{"formula": "elementary reaction Si3H8* → SiH3SiHSiH3* + H* on Si-terminated WSi2(112) (tetragonal phase) at a preadsorbed Si coverage of 9.6 nm⁻²", "case": "in-plane cell area 1.24 nm²", "xc": "RPBE//rev-vdW-DF2", "remark": "the surface itself rearranges", "reverse Ea relative to isolated adsorbed products [eV]": 1.61}
{"formula": "non-crystalline In–Ga–Zn oxide with [In]:[Ga]:[Zn] = 4:2:3", "case": "O atom (bonded to 1 In, 1 Ga and 1 Zn; 3.34 Å from the defect) at an O vacancy (charge +2; the missing O was bonded to 2 In, 1 Ga and 1 Zn; nearest metals In at 2.1 Å, Zn at 2.3 Å, Ga at 2.5 Å, In at 2.7 Å and In at 3.4 Å)", "xc": "r2SCAN", "remark": "such values missed their lab check; a learned potential made the glass; the sign means little, as η is near 1", "electric quadrupole coupling constant C_Q of the O-17 nucleus [MHz]": -5.26, "η (EFG)": 0.98}
{"formula": "bare Si(001)-2×1", "case": "reaction Ge2H6(g) → Ge2H5* + H* (dissociative adsorption) at facing atoms of two dimer rows (bare Si and bare Si), in-plane supercell area of 2.36 nm²", "xc": "r2SCAN+rVV10", "remark": "not checked against measurements; a state with two lone dangling bonds may have a lower, spin-polarized form", "reaction energy ΔEr with respect to the isolated reactants [eV]": -2.63}
{"formula": "α-quartz SiO2(10-10) with 7.6 vicinal silanols per nm²", "case": "ordered monolayer of the aminosilane C10H17NSi (O-H* + R-SiMe2(NMe2) → O-SiMe2R* + HNMe2, R = phenyl), areal density 2.55 nm⁻², 2-molecule supercell", "xc": "rev-vdW-DF2", "remark": "not checked against measurements", "energy change per molecule on reaction of the gas with the uncoated surface (negative if energy is released) [eV]": -0.79, "reaction energy per unit area relative to the uncoated surface and gas-phase molecules (negative = favorable) [eV/nm²]": -2.0}
{"formula": "a Si dangling bond (backed by three N) with P in place of the Si near the interface of Si3N4 on the polar faces of GaN", "case": "5.1 Å into the amorphous Si3N4 from interface 2, the N face, (000-1), of GaN against Si3N4", "xc": "HSE06", "remark": "one site in one model; shallow levels aren't counted; the defect moves or rebonds away from this site", "stable charge state q at EF = EV (GaN) [e]": 2, "stable defect charge state at EF = EC of GaN [e]": 0.00}
{"formula": "clean Ru(0001)", "case": "ordered monolayer of the sulfonic acid C6H6O3S (R-SO3H → RSO3* + ½ H2, R = phenyl), areal density 4.54 nm⁻², 2-molecule supercell", "xc": "optB88-vdW on rev-vdW-DF2 geometries", "remark": "not checked against measurements; noisy by about 0.05 eV", "work function of the unfunctionalized surface [eV]": 5.32}
{"formula": "bare β-Si3N4 (0001) surface", "case": "O atom (bonded to C, and to Si of the surface; one of 2 alike) of intact adsorbed Mo(CO)6, adsorbate coverage of 0.67 per nm²", "xc": "PBEsol ΔSCF on r2SCAN+rVV10 geometries", "remark": "not checked against measurements; the surface is metastable, as it has a lower form; at best metastable, as a reacted form is lower", "core-level O 1s binding-energy shift relative to O bonded to C in gaseous hexacarbonylmolybdenum [eV]": -1.68}
{"formula": "non-crystalline In–Ga–Zn oxide with [In]:[Ga]:[Zn] = 1:3:2", "case": "O atom (neighbours Ga at 1.84 Å (which has 3 O), Ga at 1.89 Å (4 O), Zn at 2.01 Å (4 O); 1.87 Å from the defect) at an O vacancy with one H 3.8 Å away (charge -1; as H on metal; the missing O was bonded to 3 Ga; the metals nearest to the vacant site are Ga at 1.4 Å, In at 2.1 Å, Zn at 2.4 Å, Ga at 3.3 Å and Ga at 3.4 Å)", "xc": "r2SCAN", "remark": "such values missed their lab check; a learned potential made the glass; metals trap two of the electrons, and in HSE06 such forms are almost never as stable as charge +1; the sign means little, as η is near 1", "electric quadrupole coupling constant C_Q of the O-17 nucleus [MHz]": 4.27, "η (EFG)": 0.93}
{"formula": "Rh(CH2CHCH2)(CO)2* ⟶ Rh(CH2CHCH)(CO)2* + H* on a 20.2 nm⁻² Rh-precovered, Si-terminated RhSi(011) surface (MnP type, b < a < c)", "case": "in-plane cell area 1.58 nm²", "xc": "harmonic transition-state theory on rev-vdW-DF2", "remark": "this method missed its lab check on clean surfaces' barriers; the barrier may be too high, as the path starts above the reactants' lowest state; may be too fast, as any rise to the separated fragments isn't counted", "log10 γ at 300 °C, γ = reaction probability per gas-surface collision": 0.0}
{"formula": "cubic In2O3", "case": "Mo incorporated on the In sublattice complexed with interstitial O, charge state +1, at the In site coordinated by 6 O at 2.13–2.23 Å", "xc": "r2SCAN", "remark": "such values missed their lab check", "initial-state O 1s ΔBE referenced to the defect-free host (1 atom, distance to defect center 3.2 Å, algebraic minimum over 2 nonequivalent sites at that distance) [eV]": 0.17, "initial-state O 1s core-level binding energy shift relative to the pristine crystal for an atom 3.2 Å from the defect center (higher value of 2 inequivalent site types at that distance) [eV]": 0.34, "O 1s BE shift vs. the defect-free crystal in the initial-state approximation (single atom 3.4 Å from the defect centre, 3rd highest in value of 3 environments at this distance) [eV]": -0.02, "O 1s BE shift vs. defect-free bulk in the initial-state approximation (single atom 3.4 Å from the defect centre, 2nd highest in value of 3 environments at this distance) [eV]": 0.36, "initial-state O 1s BE shift vs. pristine bulk (one atom at 3.4 Å from the defect center, highest-valued of 3 distinct environments there) [eV]": 0.52, "initial-state O 1s core-level binding energy shift relative to the pristine crystal for an atom 3.6 Å from the defect center [eV]": 0.38}
{"formula": "a-GaZnO (Ga:Zn = 1:1)", "case": "Ga atom (bonded to 4 O at 1.78 to 1.89 Å), non-defective cell, melt-quench realization 8", "xc": "HSE06 on r2SCAN geometries", "remark": "such values missed their lab check; a learned potential made the glass", "⁷¹Ga C_Q [MHz]": -18.2}
{"formula": "one S atom + pristine monolayer graphene (free-standing)", "xc": "HSE06-D3(BJ) on r2SCAN+rVV10 geometries", "remark": "barely checked against measurements", "adsorption energy E_ads at the most favourable site (referenced to the free atom, positive means bound) [eV]": 0.53}
{"formula": "OCCH2CC(O)O* dissociation into CH2CC(O)O* and CO* on Ir(100)", "xc": "harmonic transition-state theory on optB88-vdW//rev-vdW-DF2", "remark": "the same calculation in rev-vdW-DF2 missed its lab check on barriers", "log10 of the forward rate constant in s⁻¹ at 200 °C": 6.3, "log10 of the forward rate constant in s⁻¹ at 300 °C": 7.6, "log10 of the forward rate constant in s⁻¹ at 400 °C": 8.5, "base-10 logarithm of the per-site reverse rate constant in s⁻¹ at 300 °C and unit coverages": -0.6}
{"formula": "suspended 6-cation-layer-thick TiO2 membrane cut parallel to the (101) plane of anatase (I41/amd)", "case": "1 Hf_Ti in a bare 2×1 cell of 39 Å², dopants in the first subsurface cation layer", "xc": "one-shot HSE06 on r2SCAN+rVV10 orbitals and geometries", "remark": "not checked against measurements", "solution energy (taking up monoclinic HfO2 and giving off rutile TiO2) [eV per Hf]": 0.414}
{"formula": "an O vacancy near the interface of amorphous La2O3 on amorphous HfO2", "case": "0.5 Å into the amorphous La2O3 from interface 1, at a site bonded to 1 Hf + 3 La", "xc": "TASK", "remark": "one site in one model; the same calculation in HSE06 missed its lab check", "thermodynamic charge-state transition energy (+1/0) measured from the valence band top of amorphous La2O3 [eV]": 3.42, "thermodynamic charge-state transition energy (0/-1) measured from the valence band top of amorphous La2O3 [eV]": 3.56}
{"formula": "Sb-doped 2H-WS2 (P63/mmc) with 2.08% of S sites substituted (7.7×10²⁰ cm⁻³)", "case": "layered crystal in bulk form, neutral dopant superlattice, r2SCAN+rVV10 cell parameters of the undoped host, SOC excluded", "xc": "r2SCAN on r2SCAN+rVV10 geometries", "remark": "the same calculation in HSE06 missed its lab check", "optical effective mass of the undoped host at the same hole concentration in the rigid-band approximation [m0]": 0.791, "ħω_p (unscreened, undoped host in the RBA, equal hole density) [eV]": 1.16}
{"formula": "AlNi", "sg": "Pm-3m, No. 221", "case": "complex of substitutional Cl_Ni with off-centre O_Ni, isostructural with CsCl, 108 atomic sites per supercell", "xc": "PBEsol on rescaled r2SCAN geometries", "remark": "not checked against measurements; may include binding to the vacancy beside O; the two sharing one site, which wasn't tried, may be lower; the interaction reaches far, so further shells and periodic images may matter", "maximum binding energy among the configurations examined (attraction positive) [eV]": 0.482}
{"formula": "fluorinated α-Al2O3(0001), with 15.3 bridging F per nm², then modified (O replaced by 2 F: 2.9 per nm²)", "case": "recoil ejection of AlF from the surface, kick along the outward normal to the group AlF as a whole, which has 5 Al-F bonds to the surface and whose Al lies 1.35 Å below the highest atom, 1.37 nm² cell at 0 K", "xc": "r2SCAN", "⟨d(Al-F)⟩ to the surface before the kick [Å]": 1.87, "r(Al–F) within the group, before the kick [Å]": 1.65, "total Bader charge of the group before recoil [e]": 1.71, "q(Al) of the kicked atom (Bader partitioning, before recoil) [e]": 2.55, "average QTAIM charge of the F atoms directly bonded to it before the impulse [e]": -0.86}
{"formula": "As2Se3", "sg": "C2/m, No. 12", "case": "Au interstitial defect", "xc": "r2SCAN+rVV10 with HSE06 band edges", "remark": "a lower state may be missing; this method missed its lab check", "q_max (stable charge states) [e]": 1, "lowest stable net charge [e]": -1}
{"formula": "dissociation of adsorbed SiH3N(CH3)2 into adsorbed SiH2N(CH3)2 and adsorbed H on Ni-terminated δ-Ni2Si(100), axes ordered b < a < c, at a CO precoverage of 5.7 nm⁻²", "case": "in-plane cell area 1.05 nm²", "xc": "harmonic transition-state theory on RPBE//rev-vdW-DF2", "remark": "the layer rearranges into a higher form than its reference, and a lower one may exist; may be too fast, as any rise to the separated fragments isn't counted", "log10 of the reactive sticking coefficient at 300 °C, neglecting site blocking by the layer": -1.8}
{"formula": "AlN", "case": "As incorporated on the Al sublattice, charge state -1, 1 unpaired electron, free-carrier scattering neglected, directionally averaged", "xc": "PBEsol (partly with r2SCAN force constants) + T-matrix and Boltzmann transport", "remark": "the same calculation in r2SCAN missed its lab check on dopants that give free carriers; the defect's scattering is probably a little low; leaves out scattering by the defect's spin or reorientation; from a small supercell, whose images affect the defect strongly", "defect density required to reduce the lattice thermal conductivity by 10% at 300 K [cm⁻³]": 1.9e+18, "defect density required to reduce the lattice thermal conductivity by 50% at 300 K [cm⁻³]": 3e+19}
{"formula": "Mo", "sg": "Im-3m, No. 229", "case": "Al_Mo + H_i defect complex, separated by 3.62 Å, 1 host atom adjacent to both, 4 Mo around H, 108-site supercell", "xc": "r2SCAN", "remark": "not checked against measurements", "binding energy of the complex (positive if association is favoured) [eV]": 0.049}
{"formula": "galena (PbS)", "case": "Ru interstitial defect", "xc": "HSE06", "closest ruthenium–sulfur distance, charge state +3 [Å]": 2.38, "closest ruthenium–sulfur distance, charge state +2 [Å]": 2.43, "closest ruthenium–sulfur distance, charge state 0 [Å]": 2.38}
{"formula": "amorphous In-Ga oxide (In:Ga = 1:2)", "case": "Ga atom (neighbours O at 1.80, 1.83 and 2.02 Å; H at 1.55 Å; nearest metal In at 2.99 Å; 1.55 Å from the defect) at an O vacancy holding two H (charge 0; as two H on metals; the missing O was bonded to 2 Ga; nearest metals Ga at 1.7 Å, Ga at 1.9 Å, Ga at 2.6 Å, In at 3.4 Å and In at 3.5 Å)", "xc": "r2SCAN", "remark": "not checked against measurements; a learned potential made the glass; includes a lasting rearrangement of the glass; with the core hole its sign may differ", "initial-state gallium 1s core-electron binding energy minus its mean value in the film without defects [eV]": 0.14, "initial-state contribution to the Ga 1s binding energy shift, referenced to the same atom with no defect present [eV]": 0.54}